DFT results

Within AM05, MoPt3 in No. 194 is found to have a density of states within about 0.4 eV of the Fermi level of 0.825 states/eV per atom.

C6Si2TaW3 in No. 156 was studied in MS-B86bl, where its density of states within about 0.4 eV of the Fermi level equals 0.457 states/eV per atom.